{"formula": "tetragonal Na2NiN6H14", "sg": "I4/m, no. 87", "xc": "r2SCAN+rVV10", "electron density of states mass [m_e]": 0.54, "effective density of conduction states at 300 K [per cm³]": 9.9e+18, "distance to the next conduction band [eV]": 0.28, "hole density of states mass [m_e]": 34, "effective density of valence states at 300 K [per cm³]": 5e+21, "distance to the next valence band [eV]": 0.00}